Simulation summary

Calculations on the aqueous conversion of [Ga(C4H3O6)(H2O)3] (octahedral, singlet, ligand bound by 1 alcohol O and 2 carboxyl O, protonated at alcohol O) to [Ga(C4H4O6)(OH)(H2O)3] (octahedral, singlet, ligand bound by 1 alcohol O and 1 carboxyl O, protonated at alcohol O and carboxyl O) (balanced by liquid water; ligand, in any protonation state: L-tartrate) with PBE0-D3(BJ)/SMD//B3LYP-D4 with no outer waters (remark: not checked against measurements) yield a standard Gibbs energy change at 25 °C of 6.4 kJ/mol.
With r2SCAN-D4/SMD//B3LYP-D4 with no outer waters, we obtain for the aqueous conversion of [CdF3(H2O)2]⁻ (distorted trigonal bipyramidal, singlet) to [CdF3(H2O)4]⁻ (pentagonal bipyramidal, singlet) (balanced by liquid water) (remark: not checked against measurements) a standard Gibbs energy change at 25 °C of -0.1 kJ/mol.
Calculations on the aqueous conversion of [Al(NO3)(OH)(H2O)4]⁺ (octahedral, singlet, ligand bound by 1 O) to [Al(NO3)(OH)(H2O)3]⁺ (octahedral, singlet, ligand bound by 2 O) (balanced by liquid water; ligand, in any protonation state: nitrate) with r2SCAN-D4/SMD//B3LYP-D4 with no outer waters (remark: not checked against measurements) yield a standard Gibbs energy change at 25 °C of 12.4 kJ/mol.
Calculations on the change from octahedral [Sb(OH)5(H2O)] (S = 0) to trigonal bipyramidal [Sb(OH)5] (S = 0) in aqueous medium (balanced with H2O(l)) with PBE0-D3(BJ)/SMD//B3LYP-D4 with no outer waters (remark: not checked against measurements) yield a standard Gibbs energy change at 25 °C of 10.1 kJ/mol.